Calculated properties

r2SCAN meta-GGA predicts that a (001) slab of Ca$_{2}$Zn$_{3}$Ga$_{4}$Ge [P$\bar{4}$m2] (terminated by a half layer of Ca over Zn and, on the other side, terminated by a half layer of Ca over Ga) has a mean surface energy of 1.18 J/m² and a mean tensile surface stress averaged over directions of 0.4 N/m.

r2SCAN meta-GGA predicts that a (001) slab of Sr$_{5}$InGe$_{2}$ [I4/mcm] (terminated by In over 2 Sr and, on the other side, terminated by 2 Sr over SrGe$_{2}$) has a mean surface energy of 0.67 J/m² and a mean tensile surface stress averaged over directions of -0.3 N/m.

r2SCAN meta-GGA predicts that a (11$\bar{2}$0) slab of Sm$_{2}$Mn$_{12}$P$_{7}$ [P$\bar{6}$] (terminated by P over Mn and, on the other side, terminated by Mn over P and 2 Mn) has a mean surface energy of 1.52 J/m² and a mean tensile surface stress averaged over directions of 0.1 N/m.

r2SCAN meta-GGA gives a (001) slab of LaNiRuSi$_{2}$ [I$\bar{4}$m2] (terminated by a half layer of La over Si) a mean surface energy of 1.44 J/m² and a mean tensile surface stress averaged over directions of 1.0 N/m.

r2SCAN meta-GGA predicts that a (111) slab of RhGa$_{3}$ [P4$_{2}$/mnm] (terminated by Ga over 2 Ga and, on the other side, terminated by 2 Ga over Rh) has a mean surface energy of 0.91 J/m² and a mean tensile surface stress averaged over directions of 1.4 N/m.

r²SCAN+U predicts that a (001) slab of Ti$_{3}$NbO$_{8}$ [P2/m] (terminated by O over Ti) has a mean surface energy of 1.02 J/m² and a mean tensile surface stress averaged over directions of 0.7 N/m.

r2SCAN meta-GGA predicts that a (001) slab of MnNi$_{2}$Al$_{3}$ [P4/mmm] (terminated by Al over Ni, Al and Ni and, on the other side, terminated by Mn over Al) has a mean surface energy of 1.98 J/m² and a mean tensile surface stress averaged over directions of 0.2 N/m.

r²SCAN+U gives a (110) slab of Y$_{3}$MoO$_{7}$ [C222$_{1}$] (terminated by a half layer of O over 2 O, 2 Y, 2 Y, 2 O, 2 O and 3 O and, on the other side, terminated by a half layer of O over 3 O, Y$_{2}$Mo$_{2}$, 3 O, 2 O and 2 O) a mean surface energy of 1.00 J/m², a filled surface states above valence top of 0.28 eV and a mean tensile surface stress averaged over directions of 1.7 N/m.

r²SCAN+rVV10 predicts that a (010) slab of Cu$_{2}$ZnSnTe$_{3}$Se [Cm] (terminated by a half layer of CuTe over CuTe and, on the other side, terminated by a half layer of CuTe over ZnSnTeSe) has a mean surface energy of 0.61 J/m² and a mean tensile surface stress averaged over directions of 0.6 N/m.

r2SCAN meta-GGA predicts that the (101) surface of PrMn4Al8 [I4/mmm] (ending in half a plane of Al over Al and Mn2Al2 and, on the other side, ending in half a plane of Al over PrMn2Al2) has a mean surface energy of 1.51 J/m² and a mean tensile surface stress averaged over directions of 0.3 N/m.

r2SCAN meta-GGA gives the (101) surface of TiRh4Zn2Al [P4/mmm] (ending in 2 Zn over 2 Rh and, on the other side, ending in 2 Rh over TiAl) a mean surface energy of 2.57 J/m² and a mean tensile surface stress averaged over directions of 2.1 N/m.

r2SCAN meta-GGA predicts that a (0001) slab of Ca$_{5}$V$_{3}$O$_{12}$(O$_{2}$) [P6$_{3}$/m] (terminated by a half layer of Ca over 3 O and Ca$_{3}$V$_{3}$O$_{6}$ and, on the other side, terminated by O over a half layer of Ca and 3 O) has a mean surface energy of 0.75 J/m² and a mean tensile surface stress averaged over directions of 1.2 N/m.